Calculated properties

r2SCAN+rVV10 predicts that TlPbLaCl6 (thallium lead lanthanum chloride) (P-6, hexagonal) has a density ρ of 5.46 g cm⁻³, a ΔE vs. competing phases of 0 meV per atom and an E_coh of 4.00 eV atom⁻¹.
optB86b-vdW predicts that IrI2F2 (Cmmm, orthorhombic) has a density ρ of 7.91 g cm⁻³, a ΔE vs. competing phases of -43 meV per atom and a N(EF) of 0.29 per eV per atom.
r²SCAN predicts that ScMoC2 (P63/mmc) has a density ρ of 6.18 g cm⁻³, a ΔE vs. competing phases of 7 meV per atom, an E_coh of 6.67 eV atom⁻¹ and a N(EF) of 0.71 per eV per atom.
r²SCAN gives niobium dioxide (P21/c, monoclinic) a density ρ of 5.90 g cm⁻³, a ΔE vs. competing phases of -22 meV per atom and an E_coh of 6.83 eV atom⁻¹. In the lab, NbO2 (tetragonal, I41/a) shows a density of 5.9 g/cm³ (theoretical density) and a cohesive energy of 6.9272 eV per atom (0 K).
r²SCAN predicts that the Li-Rh compound LiRh3 (P-6m2, hexagonal) has a density ρ of 9.60 g cm⁻³, a ΔE vs. competing phases of 123 meV per atom, an E_coh of 4.49 eV atom⁻¹ and a N(EF) of 1.13 per eV per atom.
r²SCAN gives the Cu-Ag-Zn compound CuAgZn4 (F-43m, cubic) a density ρ of 8.42 g cm⁻³ and a N(EF) of 0.196 per eV per atom.
r²SCAN predicts that the Ba-Pd-Cd compound BaPd2Cd (R-3m, rhombohedral) (without spin polarization) has a density ρ of 8.62 g cm⁻³, an E_coh of 3.39 eV atom⁻¹ and a N(EF) of 0.39 per eV per atom.
r²SCAN predicts that FeSnSe2 (iron tin selenide) (Pmmn, orthorhombic) has a density ρ of 5.29 g cm⁻³, a ΔE vs. competing phases of 57 meV per atom and an E_coh of 3.62 eV atom⁻¹.
r²SCAN gives ScHf2ZrN4 (scandium hafnium zirconium nitride) (P4/mmm, tetragonal) a density ρ of 9.81 g cm⁻³, a ΔE vs. competing phases of 29 meV per atom, an E_coh of 7.21 eV atom⁻¹ and a N(EF) of 0.26 per eV per atom.
r2SCAN+D4 predicts that HgF (I4/mmm) has a density ρ of 10.04 g cm⁻³ and a ΔE vs. competing phases of -103 meV per atom. When HgF (I4/mmm) is measured, the density is 8.73 g/cm³ (288 K).
r²SCAN predicts that Pr4Sc3Rh5O18 (praseodymium scandium rhodium oxide) (P21/c, monoclinic) has a density ρ of 7.03 g cm⁻³ and a ΔE vs. competing phases of 43 meV per atom.
r²SCAN gives TbScW2C3 (terbium scandium tungsten carbide) (Cm, monoclinic) a density ρ of 10.29 g cm⁻³, a ΔE vs. competing phases of 29 meV per atom and a N(EF) of 0.23 per eV per atom.
LDA predicts that tungsten difluoride dioxide (Cmcm, orthorhombic) has a density ρ of 6.93 g cm⁻³.
r²SCAN gives CsGa2Ge3SiTe2 (Amm2, orthorhombic) a density ρ of 5.04 g cm⁻³, an E_coh of 3.36 eV atom⁻¹ and a N(EF) of 0.186 per eV per atom.
r2SCAN+rVV10 gives Cd2OCl2 (Fddd, orthorhombic) a density ρ of 5.04 g cm⁻³ and an E_coh of 2.94 eV atom⁻¹.
PBE predicts that TcRuSi2 (technetium ruthenium silicide) (Fm-3m, cubic) has a density ρ of 8.25 g cm⁻³, a ΔE vs. competing phases of 43 meV per atom, an E_coh of 6.23 eV atom⁻¹ and a N(EF) of 0.56 per eV per atom.
r²SCAN gives NaCaGdF6 (sodium calcium gadolinium fluoride) (P3, trigonal) a density ρ of 4.97 g cm⁻³, a ΔE vs. competing phases of -6 meV per atom and an E_coh of 5.44 eV atom⁻¹.
r2SCAN+rVV10 gives MoAsTe (P63/mmc, hexagonal) a density ρ of 7.43 g cm⁻³, a ΔE vs. competing phases of 23 meV per atom and an E_coh of 4.13 eV atom⁻¹.
r²SCAN predicts that the La-Sc-Zr compound LaScZr (P-6m2, hexagonal) has a density ρ of 5.48 g cm⁻³, a ΔE vs. competing phases of 207 meV per atom and a N(EF) of 1.18 per eV per atom.
r²SCAN gives the K-Ti-Ni-Bi compound KTi2Ni3Bi3 (Imm2, orthorhombic) a density ρ of 8.52 g cm⁻³, a ΔE vs. competing phases of 238 meV per atom and an E_coh of 3.61 eV atom⁻¹.
r²SCAN predicts that YTiO3F (C2/m, monoclinic) has a density ρ of 4.16 g cm⁻³, a ΔE vs. competing phases of 38 meV per atom and an E_coh of 6.78 eV atom⁻¹.
r2SCAN+rVV10 predicts that LaOsIrSi2 (lanthanum osmium iridium silicide) (I-4m2, tetragonal) has a density ρ of 10.89 g cm⁻³, an E_coh of 6.97 eV atom⁻¹ and a N(EF) of 0.432 per eV per atom.
r²SCAN gives SrB12H12 (P31c) a density ρ of 1.55 g cm⁻³, a ΔE vs. competing phases of -150 meV per atom and an E_coh of 4.55 eV atom⁻¹.
PBEsol predicts that Zr3N (zirconium nitride) (P63/mmc, hexagonal) has a density ρ of 6.79 g cm⁻³ and a N(EF) of 1.03 per eV per atom.
r²SCAN gives Ir4SnSi2 (iridium tin silicide) (I4/mcm, tetragonal) a density ρ of 14.11 g cm⁻³, a ΔE vs. competing phases of 248 meV per atom, an E_coh of 6.18 eV atom⁻¹ and a N(EF) of 0.57 per eV per atom.
r²SCAN gives the Li-Co-Ni-Al compound Li3CoNi3Al7 (R3m, rhombohedral) a density ρ of 4.31 g cm⁻³, a ΔE vs. competing phases of 9 meV per atom, an E_coh of 3.95 eV atom⁻¹ and a N(EF) of 0.25 per eV per atom.
r²SCAN predicts that GaSiAs (P3m1, trigonal) has a density ρ of 4.38 g cm⁻³ and an E_coh of 3.71 eV atom⁻¹.
r²SCAN predicts that the Nb-Ni-Al compound NbNi6Al (P63/mmc, hexagonal) has a density ρ of 8.51 g cm⁻³, a ΔE vs. competing phases of 61 meV per atom, an E_coh of 5.05 eV atom⁻¹ and a N(EF) of 0.16 per eV per atom.
r2SCAN+rVV10 gives tellurium diiodide (C2/m, monoclinic) a density ρ of 5.32 g cm⁻³, a ΔE vs. competing phases of 76 meV per atom and an E_coh of 1.84 eV atom⁻¹.
rev-vdW-DF2 predicts that Ca2Cu3O5 (calcium copper oxide) (Cmmm, orthorhombic) has a density ρ of 4.92 g cm⁻³ and a N(EF) of 0.332 per eV per atom.
r2SCAN+rVV10 predicts that ScOs2Sb (scandium osmium antimonide) (Fm-3m, cubic) has a density ρ of 14.14 g cm⁻³, a ΔE vs. competing phases of 346 meV per atom, an E_coh of 6.27 eV atom⁻¹ and a N(EF) of 0.01 per eV per atom.
PBEsol predicts that CaYB4C4 (P4/m, tetragonal) has a density ρ of 3.60 g cm⁻³ and a N(EF) of 0.10 per eV per atom.